With LAK on r2SCAN geometries, we obtain for an O atom (bonded to 2 In and 1 Ga at 1.84 to 2.11 Å) in amorphous InGaZnO4 with a low mass density of 5.24 g cm⁻³ (defect-free, quenched sample 5) (remark: such values missed their lab check; a learned potential made the glass) a ¹⁷O NMR quadrupolar coupling parameter C_Q of 4.56 MHz.

Calculations on the reaction Mo(C6H6)2 → C12H11Mo* + H* (by C-H scission) on pristine Ru(0001) (1.01 nm² cell, gas at 10 Pa) with transition-state theory on rev-vdW-DF2//r2SCAN+rVV10 (remark: this method missed its lab check on sticking probabilities; a structure isn't fully relaxed; assumes that the H is carried off; crowded by its periodic images; the adsorbed molecule has a nearly broken bond) yield a log10 of the net rate per site in s⁻¹ at 150 °C, ignoring competing reactions of 2.1, a log10 of the net rate per site in s⁻¹ at 250 °C, ignoring competing reactions of 3.9, a log10 of the net rate per site in s⁻¹ at 350 °C, ignoring competing reactions of 4.1 and a log10 of the net rate per site in s⁻¹ at 450 °C, ignoring competing reactions of 4.1.

With r2SCAN+rVV10, we obtain for atomic F adsorbed on amorphous SiO2 with 4.1 Si-CH3 per nm² (coverage 0.69 per nm²) (remark: not checked against measurements; one small patch, and a learned potential made the glass; at best metastable, as a reacted form is lower in r2SCAN+rVV10) a binding energy to the surface (negative if bound) of -1.74 eV and a ΔE_ads relative to ½ F2(g) of -0.88 eV.

With r2SCAN on HSE06 geometries, we obtain for interstitial F next to interstitial H in monoclinic HfO2 (P21/c) (charge -1, spin 1/2, about C1 symmetry, nucleus: Hf with 7 O at 2.04 to 2.25 Å, 3.52 Å from the atom with the most spin) (remark: this charge is never the stable one) an integrated spin magnetization in the atom's Voronoi volume of 0.015 electrons.

With DFT (r2SCAN), we obtain for the C_Si-N_Si associate in c-Si (charge -1, C3v symmetry, atom: the defect's N, with 3 Si as neighbours) a single-atom spring constant k_max along the stiffest direction with all other atoms clamped of 19.9 eV/Å², a second-largest eigenvalue of the single-atom Hessian (all other atoms frozen) of 19.6 eV/Å² and a lowest eigenvalue of the single-atom Hessian (all other atoms frozen) of 5.82 eV/Å².

With ωB97M(2) with measured sublimation enthalpies, we obtain for the reaction MoO2F2(g) + 2 NH3(g) → Mo(s) + N2(g) + 2 H2O(g) + 2 HF(g) (remark: the same calculation in ωB97M-V missed its lab check) a ΔH_rxn(298 K) of 0.70 eV.